Simulation summary

| Compound | Case | Functional | Remark | Core-level P 2p3/2 binding energy (from the vacuum level of the adsorbate-free surface, calibrated to one measured line) [eV] | Core-level P 2p3/2 binding-energy shift (relative to the substrate's own line) [eV] | Initial-state part of the P 2p3/2 shift (relative to the substrate's own line) [eV] | Final-state (screening) part of the P 2p3/2 shift (relative to the substrate's own line) [eV] |
|---|---|---|---|---|---|---|---|
| bare, unpassivated (110) InP | surface P atom (bonded to 3 In, and to Mo of the adsorbate; 0.3 Å below the adsorbate-free surface's top heavy atom) beside intact adsorbed MoO2Cl2, coverage 0.68 per nm² | r²SCAN ΔSCF on r²SCAN+rVV10 geometries | its lab check passed, but had no case like this | 133.74 | 0.42 | 0.33 | 0.09 |